Si/Sn co-substituted ZrO₂ (monoclinic, P21/c) with cation fractions of 6.25% and 6.25%, respectively, σ = 0, single SQS configuration, Zr₂₈Si₂Sn₂O₆₄; r2SCAN+rVV10 (remark: the monoclinic phase is strongly distorted; a more distorted form of the stress-free monoclinic phase is lower); monoclinic angle 98.4 degrees; V per cation 34.76 Å^3
cobalt metal (P6₃/mmc), isolated [10-10] wire in vacuum, 0.43 nm in diameter,, 6 atoms per unit cell, T = 300 K, transport along the wire axis; RPBE on rescaled PBEsol geometries (remark: not checked against measurements; a lower magnetic state may have been missed); ballistic conductance G_b 2.57 G₀; ballistic conductance per unit cross-sectional area 1.30 ×10¹⁵ S/m²; Sharvin conductance per unit area relative to the bulk value 1.26; σ/σ_bulk (same constant τ) 1.63; majority-spin ballistic conductance fraction G_maj/(G_maj + G_min) 58 %
amidinate adlayer of MeC(NMe)2 on Al₃Sc(111) terminated by both Al and Sc, 1.16 nm² cell, Me-amd: N,N'-dimethylacetamidinate; optB88-vdW//rev-vdW-DF2 (remark: not checked against measurements; the surface itself rearranges; a forced packing, past saturation); average formation energy ΔE_form per adsorbed species at 4.3 adsorbates/nm², with gaseous CH₄, NH₃ and H₂ as references 3.58 eV
fourth transition state in the aqueous cleavage of the Si-N bond of Si(NH2)2F-NHSiH3 (a cluster model of silicon nitride) by HF2⁻ with NH4⁺, 3 further explicit waters, etchant at 1 mol/L, its parts already together, associative path; at this point: H transfer; ωB97M-V/SMD//B3LYP-D4; Wiberg bond index of the Si–N bond to the leaving group 0.49; IAO atomic charge at the Si centre 1.89 e; IAO partial charge of the leaving nitrogen atom -0.99 e
copper (Fm-3m), (111) cleavage through a layer of substitutional Cd on Cu sites, 4.52 Cd atoms/nm² (1 per 4 primitive surface cells), charge-neutral supercell, cleaved between atomic layers 2.06 Å apart; r2SCAN+rVV10 on r2SCAN geometries (remark: the same calculation in r2SCAN missed its lab check); change in relaxed work of separation per Cd atom (bulk-to-surface segregation energy, negative if embrittling) -1.08 eV; change in relaxed work of separation ΔW_sep/W_sep,0 relative to the pure crystal -20.9 %
gallium monophosphide, C_{Ga}, charge state -1, off-center C, free-carrier scattering neglected, defect concentration 1×10²⁰ cm⁻³; r2SCAN + T-matrix and Boltzmann transport (remark: this method missed its lab check on dopants that give free carriers; the defect's scattering is probably a little low); κ_L at 200 K 57.4 W m⁻¹ K⁻¹; κ_L at 400 K 32.7 W m⁻¹ K⁻¹; κ_L at 600 K 23.7 W m⁻¹ K⁻¹
lone iridium adatom on the graphene surface; PBEsol (remark: the same calculation in r2SCAN+rVV10 missed its lab check on barriers); lowest hopping diffusion barrier 0.061 eV
an intermediate of the gas-phase ligand exchange Ni(CH2CHCH2)2 + AlCl3 → Ni(CH2CHCH2)Cl + Al(CH2CHCH2)Cl2, singlet, with both the old and the new bonds; PBE0-D3(BJ)//ωB97X-D3(BJ) (remark: not checked against measurements); enthalpy relative to the separated reactants at 298 K -111.5 kJ/mol